With HSE06, we obtain for the C26H36Cd2N2S6(010) surface (P-1, triclinic) (top layer H, then Cd, from the bulk band edges) an E_vac − E_VBM of 5.82 eV.
Calculations on the B2AsP(100) surface (P-4m2, tetragonal) (top layer BP, then BAs, from the bulk band edges) with r²SCAN yield an E_vac − E_VBM of 5.43 eV.
With HSE06, we obtain for the half-Heusler SnPtTi(100) surface (top layer Pt, then TiSn, from the bulk band edges) an E_vac − E_VBM of 5.03 eV.
With HSE06, we obtain for the vacancy-ordered double perovskite SnK2Br6(311) surface (Fm-3m, cubic) (top layer Br (out of KBr3), then KBr2 (out of KBr3) and Sn, from the bulk band edges) an E_vac − E_VBM of 7.35 eV.
With r²SCAN+rVV10, we obtain for the (100) surface of Tl3VSe4 (I-43m) (ending in 2 Se over Tl3V, from the bulk band edges) an E_vac − E_VBM of 6.25 eV.
With HSE06, we obtain for the (010) surface of GeO2 (Pna21) (ending in O over Ge, O and O, from the bulk band edges) an E_vac − E_VBM of 10.71 eV.
Calculations on the (110) surface of Mn2GeO4 (Pnma) (ending in 2 O over GeO, from the bulk band edges) with r²SCAN+U yield an E_vac − E_VBM of 5.75 eV.
With HSE06, we obtain for the defect chalcopyrite Ga2CdSe4(102) surface (I-4, tetragonal) (top layer Se, then CdGa2Se3, from the bulk band edges) an E_vac − E_VBM of 6.69 eV.
With HSE06, we obtain for the (001) face of zirconium molybdenum oxide ZrMoO5 (C2/c, monoclinic) (top layer a half-occupied layer of Zr, then O, from the bulk band edges) an E_vac − E_VBM of 8.88 eV.
With HSE06, we obtain for the monoclinic MnSb2S4(10-2) surface (top layer Sb, then S, S, S and S, from the bulk band edges) an E_vac − E_VBM of 5.00 eV.
Calculations on the ordered In0.5Ga0.5N(010) surface (Pmc21, orthorhombic) (top layer N, then Ga, from the bulk band edges) with r²SCAN yield an E_vac − E_VBM of 6.05 eV.
Calculations on the monoclinic ZnAs2(001) surface (top layer 2 As, then ZnAs, from the bulk band edges) with HSE06 yield an E_vac − E_VBM of 5.24 eV.